Calculated properties

## Li2HgSnS2Te2 [C2]
r2SCAN results
cell volume per atom: 28 Å^3/atom